Simulation summary

Compound & Symmetry & Case & Functional & Remark & Result & experimental value \\
\hline
Cu2NaKTeSe & P-3m1 & SL with (m, n) = (2, 2) & HSE06 hybrid DFT & - & hole conductivity effective mass (directional harmonic mean) 0.255 m_e & - \\
Bi2SrHg4 & R-3m & - & PET-OMAD-S (machine-learned potential) & - & incompressibility 38 GPa & - \\
Co2Ir4FeMn & Pmmm & SL with (m, n) = (1, 1) & HSE06 hybrid DFT & - & calculated band gap 0.00 eV & - \\
tetragonal barium titanium oxide & - & - & HSE06+BSE & - & EB of the lowest-lying direct exciton 0.414 eV; EX (lowest bright state) 3.420 eV; strong optical absorption onset E_onset at 10 μm⁻¹ 3.293 eV; reflectance at 589 nm 18.02 %; n at 589 nm 2.475 & refractive index 2.4 (average) \\
Hf3Zr3N2 & R-3 & 2 + 2 superlattice & r2SCAN meta-GGA & - & E_f -1.07 eV/atom & - \\
Al2Pt2NiTi & Amm2 & - & SOGGA & doubtful: it includes the strain energy of another functional's geometry & E_f -0.75 eV/atom & - \\
CoNi3Se2S2 & Cmm2 & 1 + 1 superlattice & GGA-PBEsol & - & elastic-constant Debye temperature TD 273.1 K & - \\
CaBaO4 & Cmmm & SL with (m, n) = (1, 1) & HSE06 hybrid DFT & - & E_f -1.85 eV/atom & - \\